DFT results

compound  functional  log10 k_fwd (s⁻¹) at 200 °C  log10 k_fwd (s⁻¹) at 300 °C  log10 k_fwd (s⁻¹) at 400 °C  log10 of the reverse rate constant in s⁻¹ at 300 °C, per site at unit coverages  base-10 logarithm of the reactive sticking coefficient at 300 °C
AlH(CH₃)₂* → Al(CH₃)₂* + H* on η2-CuAl(001) (Al/Cu-terminated, axis convention b < c < a)  harmonic transition-state theory on RPBE//rev-vdW-DF2  5.8  7.2  8.1  9.0  -2.6